crystal  symmetry  theory  result
CaK3Cs3Br8  R-3m  r²SCAN+rVV10  hole mass (in the ab plane) 7.4 m_e; hole mass (along c) 5.4 m_e
Zn2Ir2B  Cmcm  DFT-r2SCAN  reflectance (450 nm) 43 %; reflectance (550 nm) 46 %; reflectance (633 nm) 47 %; reflectance (650 nm) 47 %
Ca2ZnIn  P4/mmm  DFT-r2SCAN  permittivity at 633 nm (ε1) -6.9; permittivity at 633 nm (ε2) 11
TiLi2Na2Se4  I-42m  r²SCAN+rVV10  electron mass (in the ab plane) 1.9 m_e; electron mass (along c) 14 m_e
BiPdSb  P2_1/m  r²SCAN+rVV10  absorption of a small sphere in water (400 to 700 nm) 14 μm²/μm³; absorption of a small sphere in water (700 to 1350 nm) 4.2 μm²/μm³
Zr2Rh6C  Fm-3m  DFT-r2SCAN  bulk modulus 240 GPa
Ir3YSi2  Imma  DFT-r2SCAN  states at the Fermi level per eV per atom of its element (Y 4d) 0.21; states at the Fermi level per eV per atom of its element (Ir 5d) 0.22; states at the Fermi level per eV per atom of its element (Si 3p) 0.12
alpha-CuN2O6  -  DFT-r2SCAN  elastic constant (C11) 67.2 GPa; elastic constant (C12) 10.6 GPa; elastic constant (C13) -6.1 GPa; elastic constant (C22) 30.9 GPa; elastic constant (C23) 11.6 GPa; elastic constant (C33) 28.5 GPa
Zn3Ru2Y2  C2/m  DFT-r2SCAN  mean interband ε2 from 800 to 2500 nm 36
Pt2NdGe2  I4/mmm  DFT-r2SCAN  width of hyperbolic range 0.00 eV; mean interband ε2 from 800 to 2500 nm 29
CsH3P2O7·H2O  P-1  DFT-r2SCAN  field gradient Vzz (Cs) 2.99 ×10²¹ V/m²; field gradient's asymmetry (Cs) 0.52; quadrupole coupling size (Cs) 0.248 MHz; highest NQR line (Cs) 0.052 MHz
SrB2O(OH)6·2H2O  P-1  r²SCAN+rVV10 shifted to the HSE06 gap  onset of direct absorption at 1 per μm 7.50 eV; calculated onset above band gap 0.40 eV; onset of direct absorption at 10 per μm 8.61 eV; direct absorption at 589 nm 0.00 per μm; efficiency of an ideal solar cell 0.5 μm thick by direct absorption 0.0 %